DFT results

## sinoite (Si2N2O), N vacancy defect, in its lowest form at each charge
HSE results
remark: the same atoms are lower as another defect; the supercell may bias an open shell's anisotropy; it may have changed its form; not checked against measurements
CTL (+1/0) referenced to the valence band edge, -2% in-plane biaxial strain on (001): 2.863 eV

## otherwise H-covered 4H-SiC(0001) with bilayer steps, reaction SiHCl3(g) → SiHCl2* + Cl* (dissociative adsorption) at two neighbouring atoms of a step's edge (bare C and bare C), 2.62 nm² cell
RPBE//r²SCAN+rVV10 results
remark: not checked against measurements
E(product) − E(separated reactants): -0.20 eV

## the reaction CH2CCC* → CH2C* + C2* on Ni/Si-terminated NiSi(111)
harmonic transition-state theory on RPBE//rev-vdW-DF2 results
remark: the surface itself rearranges; the barrier may be far too high, as the path may not begin at the reactant's lowest pose
200 °C forward rate constant, log10(k/s⁻¹): -4.2
300 °C forward rate constant, log10(k/s⁻¹): -1.0
400 °C forward rate constant, log10(k/s⁻¹): 1.3
log10 of the site-normalized backward rate constant in s⁻¹ at unit coverages, 300 °C: 2.4

## Nd-for-Li substitution at a (11-20)-plane 180° domain wall in the R3c phase of LiNbO3, the Y wall, charge +2, defect at (0.25, 0.25, 0.25) of the non-polar parent's rhombohedral cell, one defect per 82 Å² of wall
HSE06 on r²SCAN+rVV10 geometries results
remark: not checked against measurements; uncorrected for its images' field, which can attract the wall
domain-wall binding energy of the defect (positive = bound): 0.058 eV
absolute domain-to-domain energy difference of the defect: 0.000 eV